Computed values

OH-terminated amorphous HfO2 (6.7 OH nm⁻²), (cyclopentadienyl)tris(dimethylamido)hafnium adsorbed on a full inhibitor layer of trimethoxy(phenyl)silane (bound by SiPh(OMe)3 + H* → SiC8H11O2* + CH4O; 2.5 per nm²), less one molecule per cell,, 1.19 nm² supercell, gas pressure 10 Pa by transition-state theory on r²SCAN+rVV10 (remark: not checked against measurements; one patch of a glass that a learned potential made; the reference layer relaxed to a lower form; with estimated vibrations) => log10 of the equilibrium fractional coverage by the intact molecule, ignoring reactions (250 °C) -5.6
amorphous SiO2 with 4.1 OH per nm², tetrakis(dimethylamido)molybdenum adsorbed on a full inhibitor layer of bis(dimethylamino)dimethylsilane (bound by SiMe2(NMe2)2 + H* → SiC4H12N* + C2H7N; 2.1 per nm²), less one molecule per cell,, 1.45 nm² cell, gas at 10 Pa by transition-state theory on HSE06-D3(BJ)//r²SCAN+rVV10 (remark: not checked against measurements; one patch of a glass that a learned potential made; the reference layer relaxed to a lower form; the slab has a lower form; with estimated vibrations) => log10 of the equilibrium fractional coverage by the intact molecule, ignoring reactions (250 °C) -7.5